Calculated properties

## orthorhombic VCr3 (space group Cmcm, No. 63), neutral missing vanadium atom, 32-atom cell, V-rich
r2SCAN results
defect formation energy: 4.06 eV

## monoclinic Co3TlInO8 (space group Cm, No. 8)
OFR2 results
density of states within about 0.4 eV of the Fermi level: 0.608 states/eV per atom
spin polarisation near the Fermi level: -31.49 %
largest spin moment on one atom: 0.322 μB

## tetragonal BaPt2As2 (100) (space group I4/mmm, No. 139), 4.5 Å film
HSE06 results
work function: 3.63 eV

## monoclinic Cu2CdSiSSe3 (space group Cm, No. 8), Cl at the S position, 1 in 4
r2SCAN results
substitution energy: 1.56 eV

## rhombohedral ordered K2.5Li0.5Sb (space group R-3m, No. 166)
SG4 results
computed smallest direct gap: 0.674 eV

## orthorhombic SrScCuTe3 (110) (space group Cmcm, No. 63), 12.1 Å film
WC results
ionization energy: 4.42 eV

## tetragonal CoIn6 (space group P4/mmm, No. 123), Zn at the In position (site 1 of 3), 1 in 24
r2SCAN results
substitution energy: 0.26 eV

## monoclinic Y3Zn2Ga (space group C2/m, No. 12)
PBEsol results
bulk modulus: 69 GPa

## monoclinic ordered Cd0.5Hg0.25Zn0.25S (space group Pm, No. 6)
PET-OMat-S (machine-learned potential) results
shear modulus (Hill average): 19.43 GPa
Young's modulus (Hill average): 52.13 GPa
Poisson's ratio (Hill average): 0.342

## tetragonal BaV2P2 (space group I4/mmm, No. 139)
PBEsol+DMFT results
largest lasting moment of a d shell in the paramagnet: 0.455 μB
largest instantaneous moment of a d shell: 1.912 μB

## H2Cd2O3, neutral O vacancy (6-fold site) in a sheet, 28-atom cell
HSE06 results
electron affinity: 1.26 eV

## tetragonal Ti2NbCu12 (space group I4/m, No. 87)
PBEsol results
volume: 12.3 Å³/atom

## orthorhombic Au6Ag5In (space group Immm, No. 71)
HSE06 results
computed band gap: 0.00 eV

## tetragonal Co4Ni (space group I4/m, No. 87)
r2SCAN results
net moment: 1.62 μB/atom

## monoclinic Hf6CN5 (space group P2/m, No. 10), neutral missing N atom (site 1 of 3), 24-atom cell
PBEsol results
density of states within about 0.4 eV of the Fermi level: 0.294 states/eV per atom

## ErTiGe, (001) film, about 8 Å thick, with Gd for the outermost Er
LDA (VWN) results
density of states within about 0.2 eV of the Fermi level: 0.844 states/eV per atom
spin polarisation near the Fermi level: 11.06 %
largest spin moment on one atom: 6.941 μB

## monoclinic Ag2CdO4 (space group C2/c, No. 15)
WC results
computed widest gap near the Fermi level: 0.859 eV
computed gap between filled and empty levels: 0.859 eV

## orthorhombic PdF4 (space group Cmce, No. 64), sheet, 1 layer
rev-vdW-DF2 results
density of states within about 0.2 eV of the Fermi level: 0.595 states/eV per atom

## hexagonal Ag3Cu (space group P-6m2, No. 187), Ni at the Cu position, 1 in 9
PBEsol results
density of states within about 0.4 eV of the Fermi level: 0.313 states/eV per atom

## Ti3GaN (space group P4/mbm), (100) surface, 8.5 Å film
r2SCAN+SOC results
remark: doubtful: it includes the strain energy of another functional's geometry
surface energy: 2.24 J/m2

## monoclinic AgAuCuSn (010) (space group P21/m, No. 11), 9.0 Å film
HSE06 results
density of states within about 0.2 eV of the Fermi level: 0.265 states/eV per atom

## LaYPS (space group R3m), (11-20) surface, 8.1 Å film
r2SCAN results
mean distance to the nearest neighbour: 2.763 Å
distance between the film's outermost nuclei: 6.289 Å
shortest distance between two atoms: 2.651 Å

## monoclinic ordered PbSe0.625Te0.375 (space group C2/m, No. 12), As at the Te position (site 1 of 2), 1 in 9
r2SCAN results
lattice constant a: 7.665 Å
lattice constant b: 4.444 Å
lattice constant c: 29.26 Å
mean distance from the doped site to its 6 nearest neighbours: 2.997 Å
change in volume per atom: -1.198 %

## rhombohedral Li4BaBi2 (10-11) (space group R-3m, No. 166), 12.4 Å film
HSE06 results
computed band gap: 1.24 eV